PBE+D3 predicts that a (11-20)-oriented wurtzite InN surface [P6_3mc, hexagonal] (9.0 Å film) has an electron affinity of 4.97 eV. When InN (P63mc) is measured, the electron affinity is 5.8 eV.
HSE06@PBE predicts that a neutral sulfur-on-selenium antisite in a sheet of PbSnSSe (36-atom cell) (remark: doubtful) has an electron affinity of 3.20 eV.
PBEsol gives a (11-20) slab of calcium aluminum silicide (CaAl2Si2) (about 8 Å thick, with Mg for the outermost Ca) an electron affinity of 4.06 eV.
revTPSS gives a 2D form of As2Se2S an electron affinity of 3.67 eV.